SevenNet-l3i5 (machine-learned potential) gives LiFeMn2O6 [R3] a shear modulus (Hill average) of 65.64 GPa, a Young's modulus (Hill average) of 168.6 GPa, an elastic constant C11 of 236.7 GPa, an elastic constant C12 of 95.25 GPa, an elastic constant C13 of 72.27 GPa and an elastic constant C33 of 222.5 GPa. LDA+U gives BaZrO3 [I4/m] a mean electron mass of 2.60 electron masses. PET-MAD-S 1.6 (machine-learned potential) gives CdSnHg2Se4 [Pmmm] an energy of formation of -0.33 eV per atom. PBE predicts that HfSnS4 [P2/m] (remark: doubtful: it includes the strain energy of another functional's geometry) has an energy of formation of -0.92 eV per atom.